First-principles data

Task: estimate the r2SCAN result for SrAu₄GaAl₈ [P4mm, tetragonal].
Answer: unscreened free-carrier plasma energy ħω_p 5.09 eV, lowest unscreened intraband plasma energy over electric-field directions 3.05 eV, energy of the lowest plasmon mode 14.45 eV, −ε′/ε″ (633 nm) 0.50, solar absorptance α_s (opaque) 36 % and visible transmittance T_vis at a film thickness of 10 nm 47 %